First-principles data

| formula | symmetry | case | functional | remark | result |
|---|---|---|---|---|---|
| amorphous HfO₂ surface with an OH density of 6.7 nm⁻² | - | HfCl4 adsorbed on a full inhibitor layer of (dimethylamino)trimethylsilane (bound by SiMe3(NMe2) + H* → SiC3H9* + C2H7N; 2.5 per nm²), 1.19 nm² cell | r2SCAN+rVV10 | not checked against measurements; one patch of a glass that a learned potential made | molecular adsorption energy, E(surface + molecule) − E(surface) − E(molecule) -1.27 eV |
| β-trisilicon tetranitride | P6₃/m | Re-for-Si substitution (Re(Si)), in its lowest form at each charge | HSE06 | not checked against measurements | charge-state transition level (+1/0) referenced to the VBM 2.17 eV; d(E_T − E_V)/dp, +1/0 level 4 meV/GPa; d(E_C − E_T)/dp, +1/0 level 10 meV/GPa |
| low-density amorphous structure of InGaZnO₄ at 5.53 grams per cubic centimetre | - | O atom (of a hydroxyl; neighbours Ga at 2.12 Å (which has 5 O), In at 2.23 Å (6 O), In at 2.27 Å (5 O); H at 0.964 Å; 0.96 Å from the defect) at interstitial H (charge +1; as a hydroxyl; nearest metals In at 2.6 Å, Ga at 2.6 Å, In at 3.0 Å, Ga at 3.0 Å and Zn at 3.5 Å), 1 eV broadening, energy scale calibrated to ZnO's measured peak | r2SCAN with a full core hole | such values missed their lab check; a learned potential made the glass; includes a lasting rearrangement of the glass | onset energy of the oxygen K-edge NEXAFS spectrum at the 0.25 Mb level 533.25 eV; centre of gravity of the oxygen K-edge X-ray absorption spectrum over 528–548 eV 539.46 eV; position of the 1st of 2 absorption peaks at the O K edge 535.1 eV; photon energy of O K-edge absorption peak 2 of 2 541.1 eV |
| low quartz (silicon(IV) oxide) | - | interstitial Cu atom adjacent to a C-for-O substitution (Cuᵢ–C(O)), charge -1 | r²SCAN | such values missed their lab check | Si 2p binding energy shift relative to defect-free bulk in the initial-state approximation (single atom 3.4 Å from the defect centre) -1.61 eV; Si 2p binding energy shift relative to defect-free bulk in the initial-state approximation (single atom 3.6 Å from the defect centre) -1.62 eV; O 1s binding energy shift relative to defect-free bulk in the initial-state approximation (single atom 3.8 Å from the defect centre) -1.07 eV; O 1s binding-energy shift from the defect-free crystal in the initial-state approximation (average of 2 atoms 4.2 Å from the defect center) -1.08 eV; Si 2p binding energy shift relative to defect-free bulk in the initial-state approximation (single atom 4.3 Å from the defect centre) -1.68 eV; O 1s binding energy shift relative to defect-free bulk in the initial-state approximation (single atom 4.6 Å from the defect centre) -0.40 eV |
| RuOF adsorbed on Ru(0001) already carrying 3.9 O adatoms per square nanometre | - | 1.02 nm² cell | optB88-vdW//rev-vdW-DF2 | the same calculation in rev-vdW-DF2 missed its lab check on clean surfaces | adsorption energy ΔE_ads (exothermic negative) -4.23 eV; change in adsorption energy relative to the clean surface (positive = weaker binding) 0.68 eV |
| Cl/Si(100)-(2×1) with Cl-Si-Si-Cl dimers | - | etch step (*Si)2(*SiCl)SiCl → the surface without it + SiCl2(g) (SiCl2 leaving, with its neighbour's Cl; biaxially strained by -2%), 1.14 nm² cell | r2SCAN+rVV10 | - | zero-point correction to the activation barrier -0.13 eV |
| amorphous Ga-Zn-O with Ga:Zn = 1:2 | - | Zn atom (bonded to 4 O; 3.97 Å from the defect) at an O vacancy holding one H (charge -1; as H on metal; the missing O was bonded to 4 Zn; nearest metals Zn at 1.6 Å, Zn at 1.8 Å, Zn at 1.9 Å, Zn at 2.1 Å and Zn at 2.9 Å) | r²SCAN | such values missed their lab check; a learned potential made the glass; it may ionize in a larger cell; metals trap two of the electrons, and in HSE06 such forms are almost never as stable as charge +1 | QCC C_Q for Zn-67 22.3 MHz; EFG asymmetry parameter η 0.32 |
| PtF4 | Fdd2 | - | optB88-vdW//rev-vdW-DF2 | not checked against measurements; has imaginary modes | enthalpy of formation at 298 K from solid Pt and F₂ gas at 1 bar (harmonic approximation) -1.359 eV per atom |
| bare Mo(110) slab | - | reaction MoO2(acac)2 → MoO(acac)2* + O* (MoO2(acac)2 = bis(acetylacetonato)dioxomolybdenum) at a full inhibitor layer of bis(dimethylamino)dimethylsilane (bound by SiMe2(NMe2)2 → SiC6H17N2* + ½ H2; 2.0 per nm²), 1.54 nm² cell, gas at 10 Pa | transition-state theory on optB88-vdW//r2SCAN+rVV10 | not checked against measurements; from a constrained structure, not a true saddle; the adsorbed precursor is ionized, so this holds only at about one per cell; the inhibitors move aside, over an unknown barrier; the rate leaves out the wait in a deeper state, so may be far too fast; the top may be a constrained point on the way into the layer; with estimated vibrations | log10(k/s⁻¹) from the adsorbed state at 250 °C -1.5 |